formula	space group	system	method	remark	result	expt.
Nb3Si2	P4/mbm	Pb substituting for Nb (6-fold site), 1 in 18	HSE06 hybrid DFT	-	near-Fermi-level density of states (DOS, window half-width ≈ 0.4 eV) 0.424 states/eV per atom	-
vanadium sulfide (V<sub>5</sub>S<sub>4</sub>)	I4/m, no. 87	substitutional lithium on the vanadium site (7-fold site), 1 of 15 replaced	r2SCAN meta-GGA	doubtful: the average over energy may be far from the value at the Fermi level itself, and can even change the other way	near-Fermi-level density of states (DOS, window half-width ≈ 0.4 eV) 0.556 states/eV per atom	-
lanthanum telluride (La<sub>2</sub>Te<sub>5</sub>)	P2<sub>1</sub>/m, no. 11	substitutional chlorine on the tellurium site (site 5 of 5), 1 of 20 replaced	r²SCAN+D3(BJ)	-	near-Fermi-level density of states (DOS, window half-width ≈ 0.4 eV) 0.253 states/eV per atom	-
intermetallic HfPtNi<sub>4</sub>	F-43m, no. 216	-	HSE06 hybrid DFT	-	near-Fermi-level density of states (DOS, window half-width ≈ 0.4 eV) 0.569 states/eV per atom	-
intermetallic IrCo<sub>5</sub>Ni<sub>4</sub>	P3m1, no. 156	substitutional palladium on the nickel site (site 2 of 4), dopant: Pd, 25%	DFT-LDA	doubtful	near-Fermi-level density of states (DOS, window half-width ≈ 0.4 eV) 1.442 states/eV per atom; spin polarization around the Fermi energy -13.83 %; total magnetic moment per cell 7.297 μ_B; largest local magnetic moment (spin contribution) 1.758 μ_B	-
MgPd<sub>7</sub>Sb<sub>2</sub>As<sub>2</sub>	C2/m, no. 12	-	HSE06 hybrid DFT	-	near-Fermi-level density of states (DOS, window half-width ≈ 0.4 eV) 0.351 states/eV per atom	-
CrB-type yttrium monosilicide	-	substitutional indium on the silicon site, 1 of 16 replaced	OFR2	-	near-Fermi-level density of states (DOS, window half-width ≈ 0.4 eV) 0.548 states/eV per atom	-
tantalum tin platinum selenide (TaSn<sub>2</sub>PtSe<sub>8</sub>)	P3m1, no. 156	-	optB86b-vdW	-	near-Fermi-level density of states (DOS, window half-width ≈ 0.4 eV) 0.229 states/eV per atom	-
Y2Sc2CSb2	I4/mmm	neutral Sb-on-Y antisite, 35-atom cell	r2SCAN meta-GGA	-	near-Fermi-level density of states (DOS, window half-width ≈ 0.4 eV) 0.659 states/eV per atom	-
luzonite (Cu<sub>3</sub>AsS<sub>4</sub>)	-	-	vdW-DF2	-	near-Fermi-level density of states (DOS, window half-width ≈ 0.4 eV) 0.203 states/eV per atom	-
Mo<sub>2</sub>Si<sub>5</sub>C<sub>7</sub>	R3m, no. 160	-	HSE06 hybrid DFT	-	near-Fermi-level density of states (DOS, window half-width ≈ 0.4 eV) 0.202 states/eV per atom	-
B2 MnPd	-	substitutional niobium on the palladium site, 1 of 16 replaced	DFT (PBEsol)	-	near-Fermi-level density of states (DOS, window half-width ≈ 0.4 eV) 0.736 states/eV per atom; largest local magnetic moment (spin contribution) 3.808 μ_B	-
L12 MnNi<sub>3</sub>	-	-	rSCAN	-	near-Fermi-level density of states (DOS, window half-width ≈ 0.4 eV) 0.666 states/eV per atom; spin polarization around the Fermi energy -29.81 %; largest local magnetic moment (spin contribution) 3.618 μ_B	ordered moment 3.18 μB (powder, for Mn, ordered, W = 0.905, neutron diffraction)
intermetallic Ni<sub>2</sub>AuSn<sub>2</sub>	P3m1, no. 156	neutral nickel-on-gold antisite defect, supercell of 30 atoms	DFT (PBEsol)	-	near-Fermi-level density of states (DOS, window half-width ≈ 0.4 eV) 0.428 states/eV per atom	-
intermetallic DyY<sub>2</sub>PdIn<sub>5</sub>	Amm2, no. 38	-	HSE06 hybrid DFT	-	near-Fermi-level density of states (DOS, window half-width ≈ 0.4 eV) 0.251 states/eV per atom; spin polarization around the Fermi energy 2.54 %; largest local magnetic moment (spin contribution) 5.100 μ_B	-
intermetallic HfPtCd	P2<sub>1</sub>/m, no. 11	-	DFT (PBEsol)	-	near-Fermi-level density of states (DOS, window half-width ≈ 0.4 eV) 0.464 states/eV per atom	-